At the SCAN+rVV10 level, Hf2SnPtSe8 (P2/m) (remark: doubtful: it includes the strain energy of another functional's geometry) shows an E_form of -0.86 eV/atom.